## reaction SiH2SiH2* → 2 SiH2* on Si-terminated C54-TiSi2(111)
optB88-vdW//rev-vdW-DF2 results
remark: not checked against measurements
reaction energy for separately adsorbed reactants and products: -0.07 eV

## BOH* dissociation to OH* + B* at the (111) surface of molybdenum
rev-vdW-DF2 results
remark: not checked against measurements
reaction energy for separately adsorbed reactants and products: -0.01 eV

## bare Ru(0001), reaction Me* + H* → CH4 (ligand's removal by adsorbed hydrogen; following CH4 → Me* + H*), 1.01 nm² cell
RPBE//r²SCAN+rVV10 results
remark: not checked against measurements
E_rxn to fully separated products: -0.23 eV
energy change of reaction up to the adsorbed products: 0.06 eV
desorption energy of the gaseous product: -0.29 eV

## surface reaction SiClN(CH₃)₂_ads → N(CH₃)₂_ads + SiCl_ads at the Co/Si-terminated (100) surface of CoSi
RPBE//rev-vdW-DF2 results
remark: not checked against measurements
reaction energy for separately adsorbed reactants and products: 0.18 eV

## clean RuO₂(110) surface, etch step HBr(g) → Br (on 1 Ru) + H (on 1 O) (HBr splitting its H-Br bond, starting over Ru and O), 1.18 nm² slab cell
RPBE//r²SCAN+rVV10 results
remark: not checked against measurements; its electronic state is in doubt; r2SCAN+rVV10's magnetism here may be an artefact
ΔE from the separated reactants to the product: -1.48 eV

## surface reaction Ir(C₂H₄)₂_ads → Ir(C₂H₄)_ads + C₂H₄_ads over Ir(111)
r²SCAN+rVV10//rev-vdW-DF2 results
remark: this method puts whole depositions too far uphill
reaction energy for separately adsorbed reactants and products: -0.21 eV

## dissociation of adsorbed cyclo[CH₂CH₂CH₂CH₂CH₂CH₂] into cyclo[CH₂CH₂CH₂CH₂CH₂CH]* and H* on Co(0001)
optB88-vdW//rev-vdW-DF2 results
remark: not checked against measurements
reaction energy for separately adsorbed reactants and products: 0.39 eV

## the reaction Hf(NH2)I4* → Hf(HI)(NH)I3* on Hf/N-terminated HfN(100)
RPBE//rev-vdW-DF2 results
remark: this method puts whole depositions too far uphill; the program warned about an electronic state
reaction energy for separately adsorbed reactants and products: 1.39 eV

## surface reaction CHCHCHC_ads → CHCHC_ads + CH_ads over Pt(111)
optB88-vdW//rev-vdW-DF2 results
remark: not checked against measurements
reaction energy for separately adsorbed reactants and products: 0.01 eV

## decomposition of chemisorbed or physisorbed Ti(NH)Br₃ to surface-bound TiNBr₃ and H on N/Ti-terminated TiN(100)
rev-vdW-DF2 results
remark: this method puts whole depositions too far uphill
reaction energy for separately adsorbed reactants and products: 1.01 eV

## SiCl₃CH₃* ⟶ SiCl₂CH₃* + Cl* dissociation on the mixed Ru/Si-terminated (110) facet of RuSi (CsCl type)
RPBE//rev-vdW-DF2 results
remark: not checked against measurements
reaction energy for separately adsorbed reactants and products: -0.51 eV

## reaction Co(iPr-dad)* → Co* + iPr-dad* on Si-terminated CoSi2(111), iPr-dad: 1,4-diisopropyl-1,4-diazabutadiene
rev-vdW-DF2 results
remark: this method puts whole depositions too far uphill
reaction energy for separately adsorbed reactants and products: 0.09 eV

## Si(001)-(2×1), bare except at the reaction site, reaction H* + H* → H2(g) (recombinative desorption) at neighbouring atoms of two dimers in one row (Ge-H and Ge-H), in-plane supercell area 2.36 nm²
r²SCAN+rVV10 results
remark: not checked against measurements; a state with two lone dangling bonds may have a lower, spin-polarized form
E_rxn to fully separated products: 1.22 eV
energy change of reaction up to the adsorbed products: 1.15 eV
desorption energy of the gaseous product: 0.07 eV

## amorphous Al₂O₃ surface bearing 7.2 OH groups per nm², reaction [C2H3O2]* + WCl5 → Cl* + [C2H3O2]WCl4* at a full inhibitor layer of acetic acid (bound by AcOH + OH* → C2H3O2* + H2O; 5.4 per nm²), less one molecule per cell,, in-plane cell area 1.11 nm²
HSE06-D3(BJ)//r²SCAN+rVV10 results
remark: not checked against measurements; one patch of a glass that a learned potential made; the reference layer relaxed to a lower form; the slab has a lower form
reaction energy before product desorption, relative to the separated reactants: -0.53 eV

## Si(100)-(2×1) surface with every surface dimer terminated by one F per atom, etch step (*Si)SiF3 + *Si-F → *Si + *Si + SiF4(g) (SiF4 leaving, with a neighbour's F; once the site has reacted with 2 F2), 1.18 nm² slab cell
HSE06-D3(BJ)//r²SCAN+rVV10 with a ωB97M-V cluster correction results
remark: r2SCAN+rVV10 missed its lab check on desorption
ΔE to the separated products: 1.03 eV
product desorption energy: 0.37 eV

## clean (0001) surface of AlN with aluminum adatoms in a 2×2 pattern, reaction SiH4(g) → SiH3* + H* (dissociative adsorption; SiH3 goes to the Al adatom and H to the Al rest atom) at an adatom and the nearest rest atom (bare Al and bare Al), A_cell = 1.00 nm²
r²SCAN+rVV10 results
remark: not checked against measurements; other bonds change too; the product isn't quite the equation's
ΔE_rxn (separated reactants → product): -1.54 eV

## bond cleavage in CH₃NCH* to yield CH₃N* and CH* on the Si-terminated HfSi(210) slab (bulk cell with b < c < a)
rev-vdW-DF2 results
remark: not checked against measurements
reaction energy for separately adsorbed reactants and products: -0.93 eV

## formation of CH₃CH(CH₃)CH₃* and RuCl₃* from Ru(CH₃CH(CH₂)CH₃)Cl₃* and H* on the Al termination of RuAl(100)
RPBE//rev-vdW-DF2 results
remark: this method puts whole depositions too far uphill; a bond is so stretched that an adsorbate may be little more than its pieces
reaction energy for separately adsorbed reactants and products: -0.24 eV

## the reaction Ti(CH3)* → Ti(CH2)* + H* on Al-terminated Al3Ti(110)
RPBE//rev-vdW-DF2 results
remark: this method puts whole depositions too far uphill; the program warned about an electronic state
reaction energy for separately adsorbed reactants and products: 0.35 eV

## splitting of surface-bound C₂H₂ into 2 surface-bound CH fragments on silicon-terminated Mo₃Si(110)
optB88-vdW//rev-vdW-DF2 results
remark: not checked against measurements
reaction energy for separately adsorbed reactants and products: 0.40 eV

## surface reaction RhO(CH₂CHCHCH₂)_ads → RhO_ads + CH₂CHCHCH₂_ads over Rh(211)
rev-vdW-DF2 results
remark: this method puts whole depositions too far uphill
reaction energy for separately adsorbed reactants and products: -0.46 eV

## SiH₄(ad) + F(ad) → SiH₃(ad) + HF(ad) on PtSi(011) (Si termination, b < a < c)
rev-vdW-DF2 results
remark: not checked against measurements
reaction energy for separately adsorbed reactants and products: 0.89 eV

## the reaction SiH4* + Cl* → SiH3* + HCl* on Si-terminated NbSi2(10-12)
optB88-vdW//rev-vdW-DF2 results
remark: not checked against measurements
reaction energy for separately adsorbed reactants and products: 1.04 eV

## Cu₂O(100) model of the Cu native oxide, with 5.6 bridging OH sites per nm², reaction O-H* + MoCl5 → O-MoCl4* + HCl at a full inhibitor layer of butylphosphonic acid (bound by BuPO3H2 + OH* → PC4H10O3* + H2O; 5.6 per nm²), less one molecule per cell,, in-plane cell area 1.43 nm²
rev-vdW-DF2//r²SCAN+rVV10 results
remark: not checked against measurements; a surface atom is drawn up, over an unknown barrier; the reference layer relaxed to a lower form
ΔE_rxn (separated reactants → separated products): 1.15 eV

## reaction Ni(Me-amd)* → Ni* + Me-amd* on Ni/Si-terminated NiSi(111), Me-amd: N,N'-dimethylacetamidinate
r²SCAN+rVV10//rev-vdW-DF2 results
remark: this method puts whole depositions too far uphill
reaction energy for separately adsorbed reactants and products: -0.13 eV

## reaction MoCl* + H* → Mo* + HCl* on Mo/N-terminated β-Mo2N(001)
r²SCAN+rVV10//rev-vdW-DF2 results
remark: this method puts whole depositions too far uphill
reaction energy for separately adsorbed reactants and products: 2.64 eV

## reaction SiC* → C* + Si* on Si-terminated tetragonal MoSi2(112)
optB88-vdW//rev-vdW-DF2 results
remark: not checked against measurements; the surface itself rearranges
reaction energy for separately adsorbed reactants and products: 0.81 eV

## glassy CaMgSi₂O₆, reaction Ca-O + H2O → Ca-OH + H-O of one molecule with one Ca-O bond, at one 2.36 Å bond picked as typical, with the attacked Ca bonded to 6 O, and the leaving O to 1 Si, 1 Mg and 1 Ca at angles of 104° and 129° to the bond
rev-vdW-DF2 on r²SCAN+rVV10 geometries results
remark: the same calculation in r2SCAN+rVV10 missed its lab check on reaction energies; a learned potential made the glass; other bonds change too; the search is unsure in glasses with a metal; the attacked bond doesn't fully break
net reaction energy E_rxn (reference: molecule in vacuum and empty glass matrix, negative values favorable): 0.79 eV

## the reaction Al(CH3O)(CH3)2* → Al(CH3)2* + CH3O* on Al-terminated Al3Ta(110)
RPBE//rev-vdW-DF2 results
remark: this method puts whole depositions too far uphill
reaction energy for separately adsorbed reactants and products: 0.50 eV

## surface reaction CHCHCH_ads → C₂H₂_ads + CH_ads over Ni(111)
rev-vdW-DF2 results
remark: not checked against measurements
reaction energy for separately adsorbed reactants and products: -0.28 eV

## α-cristobalite SiO2(101) with 4.9 single silanols per nm², reaction O-Ta(NMe2)4* + H → O-Ta(NMe2)3* + HNMe2 (ligand's removal by a hydrogen atom; following O-H* + Ta(NMe2)5 → O-Ta(NMe2)4* + HNMe2; the grafted Ta is bonded to one O of the surface), 1.63 nm² cell
r²SCAN+rVV10 results
remark: not checked against measurements; other bonds change too
ΔE_rxn from the separated reactants to the separated products: -0.91 eV
reaction energy to the adsorbed product state, referenced to the separated reactants, before desorption: -1.78 eV
desorption energy of the gaseous product: 0.87 eV

## the reaction NH* + O* → OH* + N* on Sc/Si-terminated ScSi(010) (axes c < a < b)
rev-vdW-DF2 results
remark: not checked against measurements; the program warned about an electronic state
reaction energy for separately adsorbed reactants and products: 0.22 eV